t-zirconia, Ir atom occupying a Zr lattice site ($\mathrm{Ir_{Zr}}$) by hybrid DFT (HSE06) (remark: spin-orbit coupling matters here, and is left out; less sure for a partly filled d or f shell; the host's gap may be too narrow) => (+2/+6) thermodynamic transition level above the valence band edge 1.33 eV, (+2/+6) thermodynamic transition level below the conduction band edge 4.41 eV, (+1/+2) thermodynamic transition level above the valence band edge 1.71 eV, (+1/+2) thermodynamic transition level below the conduction band edge 4.03 eV, (0/+1) thermodynamic transition level above the valence band edge 2.22 eV, (0/+1) thermodynamic transition level below the conduction band edge 3.52 eV
HZO (HfZrO$_4$) (P-1, no. 2), P atom occupying a Hf lattice site ($\mathrm{P_{Hf}}$), alloy with an ordered atomic arrangement by hybrid DFT (HSE06) (remark: the host's gap may be too narrow; this method missed its lab check) => (-1/+1) thermodynamic transition level above the valence band edge 3.28 eV, (-1/+1) thermodynamic transition level below the conduction band edge 2.17 eV